| Compound | Symmetry | Case | Method | Remark | Result |
|---|---|---|---|---|---|
| gaseous Ga(iPr)2 | - | name: diisopropylgallium | binary-encounter-Bethe (BEB) theory on G0W0 levels//ωB97X-D3(BJ) | not checked against measurements | total ionisation cross section σ_ion for 50 eV electrons 21.0 Å²; total ionisation cross section σ_ion for 70 eV electrons 21.9 Å²; total ionisation cross section σ_ion for 100 eV electrons 21.1 Å²; total ionisation cross section σ_ion for 200 eV electrons 16.7 Å²; total ionisation cross section σ_ion for 500 eV electrons 9.92 Å²; total ionisation cross section σ_ion for 1000 eV electrons 6.09 Å² |
| Cl on N's site beside a vacancy of N in free-standing monolayer h-BN | - | - | HSE06 | such values missed their lab check | (+2/+1) double donor level above the valence band -1.44 eV; defect level ε(+2/+1) with respect to the vacuum level -8.01 eV; (+1/0) donor level above the valence band 1.30 eV; defect level ε(+1/0) with respect to the vacuum level -5.26 eV; (0/-1) acceptor level above the valence band 3.61 eV; defect level ε(0/-1) with respect to the vacuum level -2.96 eV |
| amorphous GaZnO_x (Ga/Zn = 1/2) | - | O atom (neighbours Ga at 1.88 Å (which has 5 O), Zn at 1.97 Å (4 O), Zn at 1.98 Å (3 O), Zn at 1.98 Å (3 O); 2.61 Å from the defect) at an O vacancy (charge 0; the missing O was bonded to 1 Ga and 2 Zn; nearest metals Ga at 1.5 Å, Zn at 1.5 Å, Zn at 2.1 Å, Ga at 3.2 Å and Zn at 3.4 Å) | r2SCAN | such values missed their lab check; a learned potential made the glass | ¹⁷O NMR quadrupolar coupling parameter C_Q 3.09 MHz; electric field gradient asymmetry parameter 0.46 |
| clean (1̄11) face of ZrO₂ in the monoclinic phase | - | surface Zr atom (bonded to 6 O, and to O of the adsorbate; 1.4 Å below the adsorbate-free surface's top heavy atom; one of 3 alike) beside intact adsorbed W(CO)6, surface coverage 0.75 nm⁻² | PBEsol ΔSCF on r2SCAN+rVV10 geometries | its lab check passed, but had no case like this; less sure, as electrons probably drifted into a level that the hole pulls down; less sure for a transition metal in a compound | Zr 3d5/2 chemical shift referenced to the substrate's own Zr 3d5/2 line 0.00 eV |
| cluster of 2 Al atoms on the bare TaC(100) surface | - | most stable cluster geometry obtained, surface reaction not included | RPBE | the same calculation in r2SCAN+rVV10 missed its lab check | Eb/n relative to isolated adatoms (positive = attractive) 0.27 eV; detachment energy of one atom to an isolated adatom 0.54 eV; ΔE per atom relative to bulk metal 0.24 eV; binding energy per atom relative to free atoms (positive = bound) 2.92 eV |
| NaCl-type MgO supercell (16 f.u.) with 1 Sc and 1 Li substituting for Mg | - | minimum-energy configuration among those sampled, fully optimized, I4/mmm symmetry, a ≤ b ≤ c in pseudocubic notation | PBEsol | the same calculation in PBEsol on the r2SCAN+rVV10 structure missed its lab check | a-axis high-frequency permittivity ε∞ 3.31; ion-clamped dielectric constant along b 3.31; ε^∞_cc 3.32 |
| the reactant complex of the gas-phase abstraction Ir(Me-amd)(CO)2 + NH2 → Ir(CH3NC(CH3)NCH2)(CO)2 + NH3 | - | doublet; Me-amd: N,N'-dimethylacetamidinate | ωB97M-V//ωB97X-D3(BJ) | not checked against measurements | relative enthalpy at 298 K (vs. separated reactants) -42.8 kJ mol⁻¹ |
| alpha-aluminium oxide | - | complex formed by Ca replacing Al and F replacing O, most favourable atomic arrangement for each defect charge | DD-r2SCAN | not checked against measurements | relaxation volume at charge -2, Fermi level at the top of the valence band 17.6 Å3; V_rel (q = -2, EF = CBM) 1.5 Å3; slope of defect formation energy vs. (001) biaxial tensile strain, charge state -2, Fermi level at VBM -781 meV/%; minimum ∂E_form/∂ε over orientations, uniaxial tension along [100] with lateral relaxation, charge state -2, Fermi level at Ev -308 meV/%; max. dE_f/dε over orientations (uniaxial stress ∥ [100], tensile ε > 0, q = -2, EF = E_VBM) -252 meV/% |
| ordered Mg₀.₇₅Cd₀.₂₅Te | P4̄3m | O replacing Te, chemically ordered alloy | r2SCAN+rVV10 with HSE06 band edges | spin-orbit coupling matters here, and is left out; may be too deep; a charge may not be stable; the host's gap may be too narrow | (0/-1) acceptor level above the valence band 2.50 eV; (0/-1) acceptor level below the conduction band 0.25 eV |
| Si₃N₄(0001) (β phase, NH₂: 6.0 nm⁻², NH: 6.0 nm⁻²) | - | C atom (in C4H13N2Si; bonded to 2 H, N and C; one of 2 alike) of the adsorbed product of the step N-SiH2(NEt2)* + NH2 → N-SiH(NH2)(NEt2)* + H (earlier: SiH2(NEt2)2 binds at N-H and loses NEt2 as HNEt2), surface coverage 0.67 nm⁻² | r2SCAN on r2SCAN+rVV10 geometries | the product may have lower forms | initial-state Bader charge of C (no core hole) 0.41 e; net Bader charge of the core-ionized carbon atom, core-hole charge included -0.74 e; adsorbate's uptake of Bader electrons in response to core ionisation (overstates the charge transfer) 0.08; max–min spread in initial-state C 1s chemical shifts among like atoms 0.19 eV |
| freestanding HfO₂ membrane with (101) faces and 8 cation layers, derived from the polar oIII polymorph (Pca2_1) | - | polar axis along c, 3 O replaced by NH on each surface per 36 Å² cell | HSE06 on r2SCAN+rVV10 geometries | not checked against measurements; includes the effect of the field from its faces' net charge; the bare film is only metastable; it may have no barrier to the lower form; only metastable | energy of reaction of the bare film with NH₃ to release H₂O, per O replaced by NH (exothermic if negative) 0.823 eV |
| platinum dialuminide | Fm3̄m | Br interstitial, minimum-energy configuration, Br_Pt plus kicked-out Pt, Br coordination 8 Al + 1 Pt, off-lattice host Pt, μ_Br from HBr (reactant) and H₂ (product) | RPBE on rescaled r2SCAN geometries | not checked against measurements; the lowest interstitial has a host atom off its site, which may take a high barrier to reach; in the undisturbed crystal it would dissolve less, bind to vacancies much more strongly and perhaps move faster | solution energy E_sol excluding zero-point energy 1.94 eV; dissolution energy with r2SCAN zero-point correction 1.94 eV |